Crystal & Case & Functional & Remark & Suppression of the phonon thermal conductivity at 300 K [%] & Increase in inverse thermal conductivity at 300 K [m K/kW] \\
\hline
Si & substitutional Se atom (Se$_{Si}$), defect conc. 1E20/cm³, charge 0 & HSE06 (partly with r2SCAN force constants) + T-matrix and Boltzmann transport & the same calculation in r2SCAN missed its lab check; rough, as its electronic state depends on the k-points; the force constants are rough & 60 & 8.6 \\